Within r2SCAN molecular dynamics, the recoil ejection of Hf from the surface of m-HfO2(-111), bare before treatment, with S on O sites at 6.9 nm⁻² (Hf bonded to 5 S atoms of the slab and 1.21 Å lower than the highest atom, initial velocity along the outward normal, 1.31 nm² supercell, T = 0 K) (remark: not checked against measurements) is found to have an estimated outward kinetic energy Ek retained by HfS3 after ejection by a recoil of 16.09 eV of 0.31 eV, an estimated outward kinetic energy Ek retained by HfS3 after ejection by a recoil of 16.97 eV of 0.80 eV and an estimated outward kinetic energy Ek retained by HfS3 after ejection by a recoil of 23.3 eV of 6.85 eV.